crystal	symmetry	theory	remark	bulk over shear modulus	longitudinal sound speed [km/s]	transverse sound speed [km/s]	mean sound speed [km/s]	Debye temperature [K]	minimum lattice thermal conductivity [W/(m K)]
La<sub>2</sub>SnBi<sub>5</sub>	Cmmm, No. 65	r2SCAN+rVV10	metallic, and in good metals electrons carry most of the heat	4.17	2.79	1.19	1.34	128	0.30